DFT results

KCr5S8 (C2/m), (010) surface, ending in KCr5S8 over KCr5S8
functional: r2SCAN
outward shift δz of outer K atoms with respect to mid-slab: 0.12 Å